DFT results

Compound  Symmetry  Functional  Remark  Formation energy [eV/atom]
YTiSi₂O₇  C2, No. 5  PBEsol  -  -3.06
Na₅AuBr₃Cl  Cm, No. 8  PET-MAD-S 1.6 (machine-learned potential)  -  -1.57
CuC₃NH₄I  P1̄, No. 2  rVV10  -  -0.19
Hf₂FeCu  Fm3̄m, No. 225  PBEsol  -  -0.21
BaSrCaTaO₆  Cm, No. 8  TPSS  doubtful: it includes the strain energy of another functional's geometry  -2.83
CaAuAl  P4/nmm, No. 129  r²SCAN+SOC  -  -0.74
BaO₃  Aea2, No. 41  PBEsol  -  -1.44
Ti₃TaC₃  Cmcm, No. 63  MS0  doubtful: it includes the strain energy of another functional's geometry  -0.76
ordered Sn₁.₂₅Ge₀.₇₅Te  Cm, No. 8  MACE-MPA-0 (machine-learned potential)  doubtful: it includes the strain energy of another functional's geometry  0.01
Al₃B₃N₃SbP₂  P31m, No. 157  r²SCAN+SOC  doubtful: it includes the strain energy of another functional's geometry  -0.69
AgCu₂  I4/mmm, No. 139  MACE-MPA-0 (machine-learned potential)  -  0.08
YMnPdSi2  I-4m2  r2SCAN  -  -0.69